Calculated properties

We ran r2SCAN+SOC on Au3 Bi1 Sb1 Sn1 in Cmcm, orthorhombic and found that its D(E) averaged from about 0.4 eV below to about 0.4 eV above E_F is 0.443 states/eV per atom.
When Ge1 Si3 Ti4 Zr4 in I4mm, tetragonal is calculated with r2SCAN, the D(E) averaged from about 0.4 eV below to about 0.4 eV above E_F is 0.774 states/eV per atom, the max. Γ phonon freq. (computed cell) is 353.7 cm^-1 and the formation energy referenced to the P4/nmm phases of ZrTiSi and ZrTiGe is -0.089 meV atom⁻¹.